- CaW53 (space group Pm-3m), no spin: r2SCAN V/N 16.0 Å3/atom
- Ca<sub>26</sub>CuF<sub>54</sub> (space group Immm): r2SCAN V/N 13.3 Å3/atom
- FeB-type YNi (space group Pnma): r2SCAN crystallographic density D<sub>x</sub> 6.10 g/cm^3, energy of cohesion 4.76 eV/atom, DOS(E<sub>F</sub>) 0.702 per eV per atom
- Fe<sub>11</sub>O<sub>12</sub> (space group P-1): HSE06 enthalpy of formation -1.56 eV/atom
- Mn7InN2 (space group Fm-3m): r2SCAN V/N 12.9 Å3/atom
- silicon(II) sulfide (SiS) (space group Pnma): r2SCAN+D4 enthalpy of formation -0.13 eV/atom
- CuMg<sub>7</sub>(O<sub>2</sub>)<sub>8</sub> (space group P-1): r2SCAN modulus of rigidity (G) 74 GPa, E 190 GPa
- CuAlSeS (space group I2<sub>1</sub>2<sub>1</sub>2<sub>1</sub>): r2SCAN+rVV10 enthalpy of formation -0.84 eV/atom
- Pt4SeS3 (space group P-4m2): r2SCAN+rVV10 crystallographic density D<sub>x</sub> 10.36 g/cm^3, energy above the convex hull of competing phases 22 meV atom⁻¹, energy of cohesion 5.01 eV/atom
- Pd<sub>3</sub>Te<sub>2</sub> (space group Cmcm): r2SCAN+rVV10 V/N 19.5 Å3/atom
- HfSeS (space group P3m1): r2SCAN+rVV10 modulus of rigidity (G) 26 GPa, E 63 GPa
- Zn<sub>2</sub>SiSe<sub>4</sub> (space group I-42m): HSE06 V/N 24.3 Å3/atom
- La<sub>3</sub>Cu<sub>28</sub>SiO<sub>48</sub> (space group P1): r2SCAN+U magnetic moment 0.01 μB per atom
- GaSn<sub>2</sub>Bi (space group R3m): r2SCAN calculated band gap 0.00 eV
- CdGa<sub>4</sub>Sb<sub>4</sub>S (space group Cm): HSE06+D3 enthalpy of formation -0.27 eV/atom
- AlVMoO<sub>7</sub> (space group Pnma): HSE06 calculated E<sub>g</sub>^dir 3.86 eV
- La4YIrSb2 (space group Pnma): r2SCAN (remark: the magnetic order is undecided) magnetic moment 0.03 μB per atom
- Ge<sub>2</sub>As<sub>2</sub>Se<sub>5</sub> (space group P-3m1): derived from HSE06, and from the study of doping limits (r2SCAN+rVV10, against HSE06's band edges) width of the Fermi-level window between the doping limits -0.60 eV
- Zr<sub>2</sub>Al<sub>3</sub>C<sub>4</sub> (space group P6<sub>3</sub>/mmc), S at infinite dilution: r2SCAN E<sub>sol</sub>(S_C) -0.94 eV, solution energy of S on the C site at saturation 1.34 eV, change in supercell volume on replacing one carbon atom with sulfur 11.0 Å³
- Fe<sub>3</sub>Co<sub>4</sub>Ga (space group P4/mmm), point defect V<sub>Co</sub><sup>×</sup>, Co-rich: r2SCAN ΔE<sub>f</sub> 1.80 eV
- Nb<sub>2</sub>Se<sub>2</sub>S (space group P2<sub>1</sub>/m): r2SCAN+D4 V/N 19.3 Å3/atom
- Bi<sub>2</sub>MgO<sub>4</sub> (space group C2/m), point defect Ta<sub>Bi</sub>: the study of a defect in HSE06 (with r2SCAN's lattice and size correction) donor level below the CBM (HSE06) 0.25 eV, HSE06 ionization energy of the deepest defect level, measured from the nearer band edge 0.31 eV
- Fe<sub>2</sub>Co<sub>5</sub>Ge (space group Pbam): r2SCAN calculated band gap 0.00 eV
- BaCa<sub>2</sub>Ga<sub>6</sub>O<sub>12</sub> (space group P-6): HSE06 V/N 10.8 Å3/atom